Simulation summary

formula; symmetry; case; functional; result
YScTa2O8; P2; +1% biaxial strain in the (001) plane; LDA; "hole mass (harmonic mean over directions) 2.323 m_e; energy relative to the unstrained cell 1.641 meV/atom; mean in-plane stress, positive in tension 2.217 GPa"
Cd₃O₈Sn₃Zn₂; C2; -; LDA; hole mass (harmonic mean over directions) 0.853 m_e